Simulation summary

1. AlAs2Ga2N (space group Imm2): PET-OMat-S (machine-learned potential) (remark: without LO-TO splitting) highest zone-center phonon frequency 449 cm-1
2. ordered InSe0.5S0.5 (space group R3m), at a pressure of 4 GPa: PBE+D3(BJ) change in volume -9.254 %